Simulation summary

Calculations on Ru7Ba2O18 [No. 2] with DFT-r2SCAN yield an rms vibrational amplitude of O in the a direction at 298 K of 0.077 Å, an RMS atomic displacement (O, b axis, 298 K) of 0.075 Å and a 298 K rms displacement ⟨u_c²⟩^(1/2) of oxygen atoms of 0.076 Å.
With DFT-r2SCAN, we obtain for MoCa3O6 [No. 14] an rms vibrational amplitude of O in the a direction at 298 K of 0.093 Å, an RMS atomic displacement (O, b axis, 298 K) of 0.089 Å and a 298 K rms displacement ⟨u_c²⟩^(1/2) of oxygen atoms of 0.099 Å.
With r2SCAN+U, we obtain for Mn2FeCr3O8 [R-3m] a 298 K rms displacement ⟨u_c²⟩^(1/2) of oxygen atoms of 0.071 Å and a u_rms of O perpendicular to c at 298 K of 0.070 Å.
Calculations on ScRbO2 [No. 166] with DFT-r2SCAN yield a 298 K rms displacement ⟨u_c²⟩^(1/2) of rubidium atoms of 0.098 Å, a u_rms of Rb perpendicular to c at 298 K of 0.089 Å, a 298 K rms displacement ⟨u_c²⟩^(1/2) of scandium atoms of 0.071 Å, a u_rms of Sc perpendicular to c at 298 K of 0.065 Å, a 298 K rms displacement ⟨u_c²⟩^(1/2) of oxygen atoms of 0.077 Å and a u_rms of O perpendicular to c at 298 K of 0.075 Å.
Calculations on Cs2Pt3S4 [Fmmm] with r2SCAN+rVV10 yield an rms vibrational amplitude of Cs in the a direction at 298 K of 0.151 Å, an RMS atomic displacement (Cs, b axis, 298 K) of 0.147 Å, a 298 K rms displacement ⟨u_c²⟩^(1/2) of cesium atoms of 0.159 Å, an rms vibrational amplitude of Pt in the a direction at 298 K of 0.111 Å, an RMS atomic displacement (Pt, b axis, 298 K) of 0.097 Å and a 298 K rms displacement ⟨u_c²⟩^(1/2) of platinum atoms of 0.148 Å.
With DFT-r2SCAN, we obtain for hexagonal InGdO3 a 298 K rms displacement ⟨u_c²⟩^(1/2) of gadolinium atoms of 0.070 Å, a u_rms of Gd perpendicular to c at 298 K of 0.063 Å, a 298 K rms displacement ⟨u_c²⟩^(1/2) of indium atoms of 0.059 Å, a u_rms of In perpendicular to c at 298 K of 0.069 Å, a 298 K rms displacement ⟨u_c²⟩^(1/2) of oxygen atoms of 0.076 Å and a u_rms of O perpendicular to c at 298 K of 0.079 Å.
Calculations on VSr3N3 [No. 63] with DFT-r2SCAN yield an rms vibrational amplitude of N in the a direction at 298 K of 0.094 Å, an RMS atomic displacement (N, b axis, 298 K) of 0.093 Å and a 298 K rms displacement ⟨u_c²⟩^(1/2) of nitrogen atoms of 0.104 Å.
Calculations on Zn2HgMgS4 [No. 121] with DFT-r2SCAN yield a 298 K rms displacement ⟨u_c²⟩^(1/2) of sulfur atoms of 0.100 Å and a u_rms of S perpendicular to c at 298 K of 0.101 Å.